First-principles data

Crystal  Symmetry  Case  Functional  Remark  Result
orthorhombic NiSrC2  Amm2  (102) facet, terminated by 2 C over Sr  r²SCAN  -  work function φ 2.54 eV
PdScF6  P-1  (010) surface, ending in F over 2 F, from the bulk band edges  HSE  -  E_vac − E_CBM 7.19 eV
triclinic CrLa6Ge2S14  P1  (010) facet, terminated by S over S and La, from the bulk band edges  HSE  -  E_vac − E_CBM 3.53 eV
cubic ZnPtCoTi  F-43m  (100) facet, terminated by a half layer of CoPt over TiZn  r²SCAN  -  azimuthally averaged tensile surface stress 2.4 N/m
HgGa4Sb4Te  R3m  (11-20) surface, ending in HgGa4Sb4Te over HgGa4Sb4Te  r2SCAN+rVV10  -  azimuthally averaged tensile surface stress 0.6 N/m
β-AlF3  -  magnesium-on-aluminum substitution, 4a site at (0, 0, 0)  r2SCAN with HSE06 band edges  further charges may be stable  zero-phonon line for electron capture in charge state 0 6.98 eV; Franck–Condon shift for electron capture at charge 0 2.20 eV; ⟨ħω⟩ (e⁻ capture, initial q = 0) 58 meV; Huang–Rhys factor (lower bound) for electron capture in the 0 charge state 37.9; classical ΔEb for nonradiative electron capture at charge 0 2.60 eV; PL peak position for radiative electron capture by the 0 charge state 4.78 eV
hexagonal ZnTe  P63mc  tellurium self-interstitial  r2SCAN+rVV10 with HSE06 band edges  -  0–0 transition energy for hole capture starting from charge state -2 1.82 eV; E_rel (h⁺ capture at q = -2) 0.58 eV; free-to-bound emission peak (radiative hole capture, initial q = -2) 1.24 eV; luminescence band width at 300 K for capture of a hole by the defect with charge -2 0.41 eV
rhombohedral Sc2C3N6  R-3c  sulfur-on-nitrogen substitution  r2SCAN with HSE06 band edges  -  N_unpaired (q = +1) 0.00; N_unpaired (q = -1) 0.00; N_unpaired (q = -2) 1; N_unpaired (q = -3) 0.00
SrPd2Al5  Immm  (011) surface, ending in half a plane of Sr over Al  r²SCAN  -  work function φ 2.85 eV
cubic ordered In0.75Al0.25As  P-43m  interchange of one Al atom and one In atom, charge: 0  r2SCAN+rVV10  -  energy cost of swapping two nearby atoms -0.02 eV
NaBH4  P42/nmc  Mg on Na's site  r2SCAN with HSE06 band edges  further charges may be stable  0–0 transition energy for hole capture starting from charge state -1 6.11 eV; E_rel (h⁺ capture at q = -1) 1.52 eV; ⟨ħω⟩ (h⁺ capture, initial q = -1) 49 meV; Huang–Rhys factor S (lower bound, hole capture, q = -1) 30.7; classical hole capture barrier (q = -1) 3.47 eV; free-to-bound emission peak (radiative hole capture, initial q = -1) 4.59 eV
orthorhombic Mo2ZrO8  -  (120) facet, terminated by O over O, O (out of MoO), a half layer of O, MoO, Mo (out of MoO), Zr and O, from the bulk band edges  HSE  -  ionization potential 9.92 eV